Calculated properties

crystal & space group & case & functional & remark & result \\
\hline
amorphous 1:3:2 indium-gallium-zinc oxide & - & O atom (bonded to 1 In, 1 Ga and 1 Zn; 3.58 Å from the defect) at an O vacancy holding one H (charge -1; as H on metal; the missing O was bonded to 2 In, 1 Ga and 1 Zn; nearest metals Ga at 1.8 Å, In at 1.9 Å, Zn at 2.6 Å, In at 3.0 Å and Ga at 3.6 Å) & HSE06 on r²SCAN geometries & such values missed their lab check; a learned potential made the glass; it may ionize in a larger cell; metals trap two of the electrons, and in HSE06 such forms are almost never as stable as charge +1 & NQCC C_Q for ¹⁷O 5.54 MHz \\
monoclinic tantalum triselenide (TaSe$_{3}$) & P2$_{1}$/m, #11 & r2SCAN cell and atomic positions, with c > a > b & r²SCAN + spin-orbit coupling & without dispersion, so weakly bound layers or chains may lie too far apart; its Fermi surface is small, so slight doping could change this greatly & resistivity × mean free path (constant MFP, based on direction-averaged conductivity) 192 ×10⁻¹⁶ Ω m² \\
initial intermediate in aqueous-phase Si–Ge bond breaking by HF in the Si(GeH$_{3}$)F$_{2}$–GeH$_{3}$ cluster model of SiGe & - & 3 further explicit waters, etchant at 1 mol/L, associative path; at this point: adduct & ωB97M-V/SMD//B3LYP-D4 & - & Si-Ge Wiberg bond order (bond to the leaving group) 0.91; IAO net charge q(Si) of the central atom 1.27 e; leaving Ge atom charge (IAO) 0.14 e \\
La-doped polar orthorhombic Hf$_{0.5}$Zr$_{0.5}$O$_{2}$ (Pca2₁) with La on 6.25% of cation sites and charge-compensating vacancies on 1.56% of O sites & - & (001)-oriented film at -2% biaxial strain, single Hf$_{15}$Zr$_{15}$La$_{2}$O$_{63}$ special quasirandom structure, lowest unconstrained polarization-switching path found for 32 formula units & r²SCAN & not checked against measurements & ΔE$_{sw}$ (switching barrier) 30.8 meV per formula unit \\
the reaction Al(CH3)2* + WBr5* → Al(CH3)2Br* + WBr4* on W(110) & - & - & optB88-vdW//rev-vdW-DF2 & the same calculation in rev-vdW-DF2 missed its lab check; close to its periodic image, so may depend on the cell's size; only an estimate, as no saddle converged; a reactant or product has no intact minimum; the top lies below the separated reactants or products & activation barrier from reactants adsorbed at infinite separation -0.21 eV \\
the reaction Ti(CH3NCH2)* → Ti* + CH3NCH2* on N/Ti-terminated TiN(100) & - & - & harmonic transition-state theory on RPBE//rev-vdW-DF2 & - & 200 °C forward rate constant, log10(k/s⁻¹) -8.1; 300 °C forward rate constant, log10(k/s⁻¹) -4.5; 400 °C forward rate constant, log10(k/s⁻¹) -1.9; log₁₀(k_−1/s⁻¹), reverse step, per site with θ = 1 for each reacting adsorbate, T = 300 °C 9.0 \\
amorphous 10:1:1 indium-gallium-zinc oxide & - & O atom (neighbours In at 2.11 Å (which has 4 O), In at 2.14 Å (6 O), In at 2.20 Å (5 O), In at 2.21 Å (6 O); 2.64 Å from the defect) at an O vacancy (charge +1; the missing O was bonded to 4 In; nearest metals In at 2.2 Å, In at 2.2 Å, In at 2.3 Å, In at 2.3 Å and In at 3.4 Å) & r²SCAN & a learned potential made the glass; it may ionize in a larger cell; this form is never the stable one in HSE06 & atomic s spin population ρ$_{s}$ in the PAW sphere 0.007 electrons; p spin population ρ$_{p}$ inside the atom's PAW sphere 0.038 electrons \\
gaseous bis(acetylacetonato)nickel (Ni(acac)2) & - & C atom (bonded to H and 2 C; one of 2 alike), isolated molecule & HSE06 ΔSCF on r²SCAN+rVV10 geometries & its lab check passed, but lacked some of these elements & C 1s ionization potential (IP, relative to vacuum, aligned to one experimental line) 289.49 eV; XPS chemical shift of C 1s vs. C bonded to 4 H in CH$_{4}$(g) -1.35 eV \\
gas-phase reaction Ga(NMe2)(OH)2 → Ga(NMe2)(OH) + OH & - & - & a collision-limit estimate on r²SCAN-D4//PBE0-D3(BJ) & not checked against measurements & common logarithm of an upper bound on the high-pressure-limit rate constant in s⁻¹ at 200 °C -27.1; common logarithm of an upper bound on the high-pressure-limit rate constant in s⁻¹ at 300 °C -19.3; common logarithm of an upper bound on the high-pressure-limit rate constant in s⁻¹ at 400 °C -13.7 \\
amorphous In$_{2}$O$_{3}$ & - & In atom (bonded to 6 O; 2.62 Å from the defect) at interstitial H (charge +1; as a hydroxyl; nearest metals In at 2.6 Å, In at 2.6 Å, In at 2.8 Å, In at 2.8 Å and In at 3.5 Å) & r²SCAN & not checked against measurements; a learned potential made the glass; without the cell's charged background, about 0.2 eV higher per unit of positive charge; with the core hole its sign may differ & initial-state In 1s core-level binding energy shift relative to the In average in the defect-free film -0.04 eV; In 1s BE shift (initial state only, same atom, defective minus pristine) 0.32 eV \\
gas-phase dissociative electron attachment e⁻ + HtBu-amd → (CH3)2CNC(CH3)NHC(CH3)3 + CH3⁻ & - & parent molecule: N,N'-di-tert-butylacetamidine & r²SCAN-D4//ωB97X-D3(BJ) & not checked against measurements & minimum energy thermochemically required for the reaction at 0 K 2.80 eV \\
diamond cubic silicon & Fd$\bar{3}$m, #227 & In$_{\mathrm{Si}}$-Cu$_{\mathrm{i}}$, charge 0, atom: Si with 3 Si at 2.33 to 2.36 Å, 1 Cu at 2.41 Å and 1 In at 2.60 Å, 2.4 Å from the defect & PBEsol ΔSCF on r²SCAN geometries & such values missed their lab check; one k-point can split like atoms by about 0.3 eV; the frozen core may make Si's shifts 10 to 20% too large & ΔBE(Si 2p) vs. defect-free bulk -0.25 eV \\